Simulation summary

With PET-OMAD-S (machine-learned potential), we obtain for tetragonal Sr<sub>2</sub>Ca<sub>2</sub>Ru<sub>4</sub>SiGe<sub>3</sub> (I4mm) a compression modulus of 54 GPa.